{"compound": "Fr2K2OBrCl", "space_group": "I4mm", "method": "r2SCAN meta-GGA", "effective mass of electrons [m_0]": 0.36}
{"compound": "Al2B4N3P3", "space_group": "#21", "method": "r2SCAN meta-GGA", "effective mass of electrons [m_0]": 0.23}
{"compound": "LiLa2NbO6", "space_group": "#146", "method": "TASK", "remark": "doubtful", "effective mass of electrons [m_0]": 2.32}
{"compound": "Cd2ZnS2Te", "space_group": "#156", "method": "TASK", "effective mass of electrons [m_0]": 0.19}
{"compound": "Y2ScAlN4", "space_group": "Pmmm", "method": "DFT (PBEsol)", "effective mass of electrons [m_0]": 0.19}
{"compound": "CsRb2I3", "space_group": "#164", "method": "rSCAN", "effective mass of electrons [m_0]": 0.35}
{"compound": "LaAuO3", "space_group": "#40", "method": "DFT-LDA", "effective mass of electrons [m_0]": 2.79}
{"compound": "Cd2Al2O5", "space_group": "R3m", "method": "r2SCAN meta-GGA", "effective mass of electrons [m_0]": 0.27}